crystal & case & functional & remark & core-level O 1s binding-energy shift (relative to its element's mean in the defect-free film) [eV] \\
\hline
amorphous InGaZnO$_4$ cooled from the melt at 3 K/ps & O atom (neighbours Ga at 1.83 Å (which has 4 O), Zn at 1.89 Å (4 O), Ga at 2.00 Å (4 O), In at 2.65 Å (6 O); 2.06 Å from the defect) at an O vacancy (charge +2; the missing O was bonded to 2 Ga and 1 Zn; nearest metals Ga at 1.9 Å, Zn at 1.9 Å, Ga at 2.0 Å, Zn at 3.2 Å and Zn at 3.3 Å) & HSE06 ΔSCF on r2SCAN geometries & not checked against measurements; a learned potential made the glass; without the cell's charged background, about 0.2 eV higher per unit of positive charge & 0.61 \\